{"compound": "zinc-blende silicon carbide", "system": "substitutional Pd on the Si site (Pd(Si)), charge +2", "method": "PBEsol (partly with r²SCAN force constants) + T-matrix", "remark": "not checked against measurements; the defect's scattering is probably a little low; a charged defect's resonance can depend on the cell's size; from a small supercell, whose images affect the defect strongly", "frequency of the lowest phonon-scattering resonance, sharp or broad, determined from scattering phase shifts [THz]": 4.1}
{"compound": "gaseous PCl2(SH)", "system": "name: dichloro(sulfanyl)phosphine", "method": "G0W0@ωB97X-D3(BJ)//ωB97X-D3(BJ)", "EB of occupied level 7 (numbered from the HOMO, degenerate levels grouped) [eV]": 14.8, "EB of occupied level 8 (numbered from the HOMO, degenerate levels grouped) [eV]": 15.5, "EB of occupied level 9 (numbered from the HOMO, degenerate levels grouped) [eV]": 19.2}
{"compound": "amorphous In2O3", "system": "O atom (bonded to 3 In; 3.11 Å from the defect) at an O vacancy (charge +2; the missing O was bonded to 3 In; nearest metals In at 2.1 Å, In at 2.2 Å, In at 2.5 Å, In at 3.4 Å and In at 3.8 Å)", "method": "HSE06 on r²SCAN geometries", "remark": "such values missed their lab check; a learned potential made the glass", "nuclear quadrupole coupling constant C_Q of ¹⁷O [MHz]": 5.33}
{"compound": "the reaction SiH3N(CH3)2* → SiH2N(CH3)2* + H* on Ni/Si-terminated NiSi(111) precovered with 8.6 CO per nm²", "system": "1.16 nm² cell", "method": "RPBE//rev-vdW-DF2", "remark": "the surface itself rearranges; the barrier may be too high, as the path starts above the reactants' lowest state; the layer rearranges into a higher form than its reference, and a lower one may exist; the reactant is unbound in this method, so this means little", "reaction barrier measured from the adsorbed reactant [eV]": 1.20}
{"compound": "t-phase ZrO₂ (P42/nmc) with 12.5% Eu (cation-site basis) and 3.12% compensating O vacancies (O-site basis)", "system": "stress-free, one quasi-random Zr28Eu4O62 cell", "method": "PBEsol", "remark": "not checked against measurements; the tetragonal cell is distorted, and is tetragonal only on average; the cell is held, and may deform if free", "mean optical dielectric constant": 5.42}
{"compound": "aminated monoclinic HfO₂(001) with surface densities of 3.8 bridging NH₂/nm² and 3.8 bridging OH/nm²", "system": "band of the O-H stretch of hydrogen-bonded OH bonded to two Hf (one mode per cell) at the reacting site before the step N-H* + SiMe3(NMe2) → N-SiMe3* + HNMe2, 1.1 nm² cell", "method": "r²SCAN+rVV10", "d_avg of the bonds involved in the stretching mode [Å]": 0.997, "longitudinal Cartesian force constant between the bonded atoms [eV/Å²]": 33.4, "H-bond contact distance between H and O [Å]": 1.70}
{"compound": "Ta at the coincidence interface of Ir(111) with N-terminated TiN(111)", "system": "one solute atom per 1.02 nm², matched at 16:13 surface cells, rotated by 13.9°, TiN strained by 0.8% and 0.8%", "method": "r2SCAN", "remark": "not checked against measurements; an idealized interface, with no sites tried inside the TiN", "free-surface segregation energy of a substitutional solute in bulk iridium, segregated to the TiN fracture surface (negative if bound) [eV]": 0.46}
{"compound": "dissociation of adsorbed NH₃ into NH₂* and H* on Ir(211) bearing 1.6 hexafluoroacetylacetonate per nm²", "system": "1.82 nm² cell, hfac: hexafluoroacetylacetonate", "method": "harmonic transition-state theory on RPBE//rev-vdW-DF2", "remark": "any barrier to entering the layer is left out", "log10(reaction probability per collision from the gas) at 300 °C, site blocking by the layer ignored": -2.2}